DFT results

Calculations on La2Rh3Ir (01-12) (R-3m, no. 166) (terminated by half a layer of Rh, with La beneath) with r²SCAN yield a vacuum work function of 3.32 eV.
Calculations on the (100) surface of Ba3Au2In4 (C2/m) (ending in Ba over 2 In) with r²SCAN yield a vacuum work function of 2.50 eV.